Simulation summary

Crystal, Space group, Case, Theory, Remark, γ_surf [J/m2]
Cs6TlGaSb4, P2_1/m, (011)-oriented surface, r2SCAN, -, 0.17
PdSeS, Cc, (111)-oriented surface, r2SCAN+rVV10, may be polar, 0.87
PbMo6O12, R-3, (02-21)-oriented surface, r2SCAN, -, 1.03
HfAuSn, F-43m, (111) surface, r2SCAN, -, 0.89
Ca6CSb2O, Fm-3m, (110)-oriented surface, r2SCAN, -, 0.86
D03 Fe3Co, Fm-3m, (110)-oriented surface, r2SCAN, -, 2.60
orthorhombic lanthanum gallate, -, (100)-oriented surface, r2SCAN, -, 1.31
Ca3Pd, Pnma, (010) surface, r2SCAN, -, 0.54
Ca3LaTi4N8, Cmm2, (001)-oriented surface, r2SCAN, -, 1.12
LiGaSn2N4, I-42m, (103)-oriented surface, r2SCAN, -, 1.88
Cs3LiMgSe2I2, I-4m2, (107) surface, r2SCAN+rVV10, -, 0.31
Ca4Sb2S, I-42d, (100)-oriented surface, r2SCAN+rVV10, -, 0.65
TcRuB4, Pmmn, (101)-oriented surface, r2SCAN, -, 2.83
Nd2BiO2, I4/mmm, (103)-oriented surface, PBEsol, -, 0.78
ZnAu2SiTe4, I-4, (102) surface, r2SCAN, -, 0.24
Mg7ZnO8, Fm-3m, (210) surface, r2SCAN, -, 1.76
Y3Zn2Al2Ge4As, R3m, (01-18) surface, r2SCAN, -, 0.93
Li3MgNiO2F3, I4mm, (001)-oriented surface, r2SCAN, -, 0.45
SbN (antimony nitride), P6_3mc, (0001)-oriented surface, r2SCAN, may be polar, 0.15
Fe3Cu, Fm-3m, (111)-oriented surface, r2SCAN, -, 2.36
MgGa2SiP4, I-42m, (102)-oriented surface, r2SCAN, -, 0.89
CsNdCuTe3, Cmcm, (110)-oriented surface, r2SCAN+rVV10, perhaps lowered by a distortion, 0.42
Zr8Re, C2/m, (31-2)-oriented surface, r2SCAN, -, 1.79
CuFe4AlS8, F-43m, (310) surface, r2SCAN, -, 0.49